Computed values

| Crystal | Symmetry | System | Theory | Result |
|---|---|---|---|---|
| orthorhombic Mn2Co3NiAu2N | Fmm2, no. 42 | -1.5% biaxial strain parallel to (001) | DFT-r2SCAN | volume per atom 12 Å³ per atom |
| K2TeF2Cl4 | I4/mmm | - | WC | direction-averaged hole mass m_h (harmonic mean) 1.802 mₑ |
| Sr2PdH4 | I4/mmm | - | DFT-PBEsol | bulk elastic modulus 42 GPa |
| monoclinic CaIn2SiO6 | Cc, no. 9 | at 2 GPa | optPBE-vdW | calculated min. direct gap 2.386 eV |
| IrSbTe | P21/c | - | TM | electronic density of states near the Fermi level (within about 0.4 eV) 0.077 states/eV per atom |
| ZnIn2SnN4 | Pm | - | DFT-r2SCAN | mean In-site bond distance (CN = 4) 2.147 Å |
| monoclinic AsS2 | P21, no. 4 | - | vdW-DF3-opt2 | calculated bandgap energy 1.0 eV |
| triclinic C12H24N2Se2 | P-1, no. 2 | - | rVV10 | electron effective mass 3.20 mₑ |